DFT results

Hf4TaNb3O18 (P1) by r2SCAN+rVV10 => calculated density 9.16 g/cc, energy relative to competing phases -5 meV per atom